Simulation summary

compound & symmetry & system & theory & remark & result \\
\hline
rhombohedral Ag₂Nb₂O₃Se₃ & R3 & - & SevenNet-l3i5 (machine-learned potential) & without LO-TO splitting & top zone-centre optical mode 602 cm⁻¹ \\
MoS2 & - & sheet & HSE06@PBE & doubtful: the step to a band edge, which was taken from another method's bands, may not hold here & calculated energy gap 2.47 eV \\